O3 adsorbed on bare GaN(10-10), coverage 1.01 per nm², intact by r2SCAN+rVV10 (remark: at best metastable, as a reacted form is lower in r2SCAN+rVV10) → length of the shortest adsorbate-to-surface O-Ga bond 1.85 Å, length of the shortest adsorbate-to-surface O-N bond 1.44 Å, largest-magnitude change in O-O bond length on adsorption (signed) 0.235 Å
Ge, point defect V_Ge, spin magnetic moments of 1 and 2 μB in charge states -1 and -2, respectively, metastable in charge state -1 by HSE06 (remark: the spin is unsure; less sure for a partly filled level; depends on the cell's size; from an extrapolated curve; such barriers missed their lab check, and real ones can be far lower) → classical hole capture barrier at charge -2 from the configuration coordinate diagram 1.37 eV